DFT results

tetragonal calcium yttrium telluride Ca5Y3Te8 [P4/mmm, no. 123]; r²SCAN+rVV10; modulus of rigidity: 27 GPa; Young's modulus (Y): 68 GPa
GaN [Pm-3n]; r²SCAN; modulus of rigidity: 70 GPa; Young's modulus (Y): 182 GPa; vs measured: GaN (P63mc): shear modulus = 118 GPa, Young's modulus = 294 GPa
Pa4TiMo [P6/mmm]; PBEsol; modulus of rigidity: 84 GPa; Young's modulus (Y): 209 GPa
rhombohedral thallium terbium selenide TlTbSe2 [R-3m, no. 166]; r²SCAN+rVV10; modulus of rigidity: 27 GPa; Young's modulus (Y): 68 GPa
Pa2Fe3Co [P63/mmc]; r²SCAN; modulus of rigidity: 43 GPa; Young's modulus (Y): 117 GPa
orthorhombic lutetium scandium aluminum oxide LuScAl2O6 [Pmn21, no. 31]; r²SCAN; modulus of rigidity: 129 GPa; Young's modulus (Y): 325 GPa
orthorhombic Au1 Li1 Mg1 Pt1 Sb2 [Pmm2, no. 25]; r²SCAN+rVV10; modulus of rigidity: 31 GPa; Young's modulus (Y): 84 GPa
AlGeBO5 [Pnnm]; r²SCAN; modulus of rigidity: 124 GPa; Young's modulus (Y): 308 GPa